First-principles data

crystal; symmetry; case; method; result
TiW; Cmmm; (010) surface, 11.4 Å film; PBE+rVV10L; density of states N(E) averaged over approximately E_F ± 0.2 eV 1.451 states/eV per atom
HfZr2N3; P-3m1; (10-10) surface, 11.1 Å film; r2SCAN+SOC; density of states N(E) averaged over approximately E_F ± 0.2 eV 0.334 states/eV per atom
Lu; P63/mmc; (0001) surface, 13.4 Å film; r2SCAN+SOC; density of states N(E) averaged over approximately E_F ± 0.2 eV 2.118 states/eV per atom
zirconium boride (ZrB2); -; (11-20)-oriented film, thickness ≈ 8 Å; WC; density of states N(E) averaged over approximately E_F ± 0.2 eV 0.424 states/eV per atom
Heusler MnNi2Sb; Fm-3m; (110) facet, t_film = 8.4 Å; WC; "density of states N(E) averaged over approximately E_F ± 0.2 eV 0.653 states/eV per atom; spin polarisation of the electronic states near the Fermi level -10.50 %; largest atomic spin magnetic moment 3.741 μB"
boron monophosphide (BP); -; (110)-oriented film, approx. thickness 8 Å, Sb instead of the outermost P; PBE+D3; density of states N(E) averaged over approximately E_F ± 0.2 eV 0.256 states/eV per atom
1T-chromium ditelluride; -; two-dimensional (2D) nanosheet, 1-layer; DFT-LDA; "density of states N(E) averaged over approximately E_F ± 0.2 eV 0.641 states/eV per atom; spin polarisation of the electronic states near the Fermi level 68.29 %; largest atomic spin magnetic moment 3.140 μB"
Ni3Sn-type Mg3Cd; -; (10-10) facet, t_film = 10.9 Å; revPBE+D3(BJ); density of states N(E) averaged over approximately E_F ± 0.2 eV 0.317 states/eV per atom